r2SCAN on HSE06 geometries predicts that Tc on Ga's site in InGaZnO4 in P2/m (Ga and Zn ordered in rows, charge +1, spin 3/2, about Cs symmetry, nucleus: In with 6 O at 2.13 to 2.23 Å, 3.66 Å from the atom with the most spin, mean of 2 alike) (remark: the sign means little, as η is near 1) has a quadrupole coupling eQVzz/h of ¹¹⁵In of 150 MHz.
PBEsol on HSE06 geometries predicts that a Rh substitutional on In (RhIn) in bixbyite In₂O₃ in Ia3̄ (charge +1, spin 1/2, on the In site with 6 O at a mean 2.18 Å, about Ci symmetry, nucleus: In with 6 O at 2.11 to 2.29 Å, 3.34 Å from the atom with the most spin, mean of 2 alike) (remark: the sign means little, as η is near 1) has a quadrupole coupling eQVzz/h of ¹¹⁵In of -142 MHz.